First-principles data

r²SCAN predicts that the (100) surface plane of Be1 Ca1 Cd1 F4 O4 S1 (I$\bar{4}$m2) has an ionization energy of 8.06 eV.